Computed values

Chevrel phase CeMo<sub>6</sub>S<sub>8</sub> was studied in r²SCAN, where its modulus of hydrostatic compression equals 79.6 GPa.

CH3NdO7S in P41 was studied in r2SCAN+rVV10, where its modulus of hydrostatic compression equals 45.6 GPa.

C<sub>4</sub>H<sub>4</sub>Mo<sub>2</sub>N<sub>2</sub>O<sub>6</sub> in Pbca, no. 61 was studied in r2SCAN+rVV10, where its modulus of hydrostatic compression equals 46.5 GPa.

Within r²SCAN, Si<sub>19</sub>Te<sub>8</sub> in R3c, no. 161 is found to have a modulus of hydrostatic compression of 73.6 GPa.

Within r²SCAN, MgTi<sub>4</sub>S<sub>8</sub> in R-3m, no. 166 is found to have a modulus of hydrostatic compression of 48.2 GPa.

Within r2SCAN+rVV10, BaSrZn<sub>2</sub> in R3m, no. 160 is found to have a modulus of hydrostatic compression of 15.4 GPa.

SrSbS<sub>2</sub>F in P-1, no. 2 was studied in r2SCAN+rVV10, where its modulus of hydrostatic compression equals 30.0 GPa.

Within r²SCAN, LiSrBO<sub>3</sub> in P2<sub>1</sub>/c, no. 14 is found to have a modulus of hydrostatic compression of 56.6 GPa.

In<sub>2</sub>HfI<sub>6</sub> in R-3, no. 148 was studied in r2SCAN+rVV10, where its modulus of hydrostatic compression equals 13.6 GPa.

Within r²SCAN, AgGe2BO6 in C2/c is found to have a modulus of hydrostatic compression of 66.8 GPa.

Within r²SCAN, Ba<sub>2</sub>ScO<sub>3</sub>Br in P4/nmm, no. 129 is found to have a modulus of hydrostatic compression of 46.6 GPa.

Within r²SCAN, Ba<sub>2</sub>Bi<sub>2</sub>O<sub>5</sub> in P2<sub>1</sub>/c, no. 14 is found to have a modulus of hydrostatic compression of 43.5 GPa.